Simulation summary

- MgScZr2 (Pmm2), (110) surface, 7.7 Å film: DFT (PBEsol) density of states N(E) averaged over approximately EF ± 0.2 eV 1.371 states/eV per atom
- Co₄Ga₃Ta (I4/mmm, #139), (100)-oriented surface, 4.1 Å thick layer: hybrid DFT (HSE06) density of states N(E) averaged over approximately EF ± 0.2 eV 0.255 states/eV per atom, spin polarization near the Fermi level 51.12 %, maximum site-projected spin moment 1.732 μB
- AlGe₂V₈ (C2/m, #12), (001)-oriented surface, 16.8 Å thick layer: DFT (PBEsol) density of states N(E) averaged over approximately EF ± 0.2 eV 0.933 states/eV per atom
- CGeInV (R3m, #160): r2SCAN+rVV10 density of states N(E) averaged over approximately EF ± 0.2 eV 0.281 states/eV per atom, average vF 3.949 10⁵ m/s
- Ta2Nb9 (C2/m), (001) surface, 18.6 Å film: vdW-DF2 density of states N(E) averaged over approximately EF ± 0.2 eV 1.389 states/eV per atom
- AlV₃W₂ (P4/mmm, #123), (101)-oriented surface, 11.7 Å thick layer: DFT (PBEsol) density of states N(E) averaged over approximately EF ± 0.2 eV 0.913 states/eV per atom
- InPd₂Y₂, film, in (100) orientation,, ~8 Å thick: DFT (LDA) density of states N(E) averaged over approximately EF ± 0.2 eV 0.650 states/eV per atom
- Al₂Co₃Nb (P4/mmm, #123), (101)-oriented surface, 10.6 Å thick layer: DFT (PBEsol) density of states N(E) averaged over approximately EF ± 0.2 eV 0.711 states/eV per atom
- Pt2PdIn4 (R-3m): DFT (LDA) density of states N(E) averaged over approximately EF ± 0.2 eV 0.446 states/eV per atom
- CrIr₂ (Cmcm, #63), (001)-oriented surface, 10.6 Å thick layer: HSE12 density of states N(E) averaged over approximately EF ± 0.2 eV 0.622 states/eV per atom
- NiAu (P4/nmm), (101) surface, 10.4 Å film: DFT (r2SCAN) density of states N(E) averaged over approximately EF ± 0.2 eV 0.666 states/eV per atom, spin polarization near the Fermi level -52.94 %, maximum site-projected spin moment 0.980 μB
- Hf₂Ni (I4/mcm, #140), (100)-oriented surface, 9.5 Å thick layer: DFT (PBEsol) density of states N(E) averaged over approximately EF ± 0.2 eV 1.385 states/eV per atom
- Al₂CoFe, film, in (110) orientation,, ca. 8 Å thick, outermost cobalt exchanged for iridium: DFT (r2SCAN) density of states N(E) averaged over approximately EF ± 0.2 eV 0.660 states/eV per atom, spin polarization near the Fermi level -51.38 %, maximum site-projected spin moment 2.385 μB
- CoCu₂O₂S₂Sr₂ (I4/mmm, #139), (100)-oriented surface, 7.6 Å thick layer: DFT (r2SCAN) density of states N(E) averaged over approximately EF ± 0.2 eV 0.140 states/eV per atom, spin polarization near the Fermi level -30.21 %, maximum site-projected spin moment 2.426 μB
- BaCoO₃ (Cmcm, #63), (100)-oriented surface, 11.4 Å thick layer: DFT (PBEsol) density of states N(E) averaged over approximately EF ± 0.2 eV 0.607 states/eV per atom, spin polarization near the Fermi level -55.40 %, maximum site-projected spin moment 1.419 μB
- As₂GaNi₇ (I4/mmm, #139), (100)-oriented surface, 7.2 Å thick layer: BEEF-vdW (remark: doubtful: the cells may differ in a second way, such as a distortion that only some of them made, so their differences needn't come from the stated change) density of states N(E) averaged over approximately EF ± 0.2 eV 0.885 states/eV per atom
- TiNbSb (I4mm), (100) surface, 8.8 Å film: DFT (PBEsol) density of states N(E) averaged over approximately EF ± 0.2 eV 0.928 states/eV per atom
- FeIrRhSc (F-43m, #216), (110)-oriented surface, 4.4 Å thick layer: DFT (r2SCAN) density of states N(E) averaged over approximately EF ± 0.2 eV 0.619 states/eV per atom, spin polarization near the Fermi level -9.75 %, maximum site-projected spin moment 3.354 μB
- GdCu, (110) film, about 12 Å thick, with In for the outermost Cu: DFT (r2SCAN) density of states N(E) averaged over approximately EF ± 0.2 eV 0.656 states/eV per atom, spin polarization near the Fermi level 27.05 %, maximum site-projected spin moment 7.366 μB
- Pd₃Rh (I4/mmm, #139): DFT (r2SCAN) density of states N(E) averaged over approximately EF ± 0.2 eV 1.015 states/eV per atom, average vF 3.760 10⁵ m/s, spin polarization near the Fermi level -24.78 %, maximum site-projected spin moment 1.263 μB
- FePdRhZn (F-43m, #216), (110)-oriented surface, 4.2 Å thick layer: r2SCAN+rVV10 density of states N(E) averaged over approximately EF ± 0.2 eV 0.521 states/eV per atom, spin polarization near the Fermi level -42.54 %, maximum site-projected spin moment 3.499 μB
- GaMg₂ (P-62m, #189), (10-10)-oriented surface, 13.4 Å thick layer: r2SCAN+SOC density of states N(E) averaged over approximately EF ± 0.2 eV 0.273 states/eV per atom
- Ag₂Cu₃ (R-3m, #166), (10-11)-oriented surface, 9.4 Å thick layer: hybrid DFT (HSE06) density of states N(E) averaged over approximately EF ± 0.2 eV 0.249 states/eV per atom
- MoNbW₄ (C2/m, #12), (100)-oriented surface, 3.9 Å thick layer: DFT (r2SCAN) density of states N(E) averaged over approximately EF ± 0.2 eV 0.877 states/eV per atom